Computed values

crystal & space group & theory & remark & highest zone-center phonon frequency [cm-1] \\
\hline
Co2HfSc & P4/mmm & PET-OMat-S (machine-learned potential) & without LO-TO splitting & 257 \\
CdLi2S4Si & I-4 & GGA-PBEsol & without LO-TO splitting & 503 \\
FNbO3Rb2 & I4mm & SevenNet-0 (machine-learned potential) & without LO-TO splitting & 782 \\
Cu4HfZn4 & I4/mmm & PET-MAD-S 1.6 (machine-learned potential) & doubtful: it relaxed to a cell whose proportions differ from the given one's by over 8%; without LO-TO splitting & 204 \\
CoLa6Rh & R-3 & GGA-PBEsol & without LO-TO splitting & 141 \\
MoS5SeTa2 & Cm & rVV10 & without LO-TO splitting & 374 \\
Ga3InSSe3 & Pm & rVV10 & without LO-TO splitting & 298 \\
Mg4IrPtSi2 & P-6m2 & PET-OMat-S (machine-learned potential) & without LO-TO splitting & 344 \\
Au5Cu6Ni & Cmmm & MACE-MPA-0 (machine-learned potential) & without LO-TO splitting & 196 \\
Pd7Pt2 & P-31m & EAM (force field) & without LO-TO splitting & 192 \\
Au8Pt & I4/mmm & GGA-PBEsol & without LO-TO splitting & 140 \\
N2NbY & P63/mmc & GGA-PBEsol & without LO-TO splitting & 664 \\
CoHfSi2 & Cmcm & PET-OMat-S (machine-learned potential) & without LO-TO splitting & 511 \\
Au3Sn2Sb2 & C2/m & SevenNet-0 (machine-learned potential) & without LO-TO splitting & 131 \\
MgY2S3 & P-3m1 & GGA-PBEsol & without LO-TO splitting & 349 \\
Br2CdCl2Rb2 & I4/mmm & GGA-PBEsol & without LO-TO splitting & 239 \\
N5Nb3Ti2 & C2/m & PET-MAD-S 1.6 (machine-learned potential) & without LO-TO splitting & 564 \\
Ba2MgSr & P4mm & MACE-MPA-0 (machine-learned potential) & without LO-TO splitting & 151 \\
Co4Cu2Ni & R3m & EAM (force field) & without LO-TO splitting & 307 \\
Mo3S6Se4W2 & Cm & rVV10 & without LO-TO splitting & 410 \\
Rh3W & I4/mmm & MACE-MPA-0 (machine-learned potential) & without LO-TO splitting & 210 \\
BaPt2Zn4 & P42/mnm & GGA-PBEsol & without LO-TO splitting & 194 \\
Al3Mg3RhSi2 & P-62m & GGA-PBEsol & without LO-TO splitting & 332 \\
Al4As3GaP2 & Imm2 & PET-OMat-S (machine-learned potential) & without LO-TO splitting & 435 \\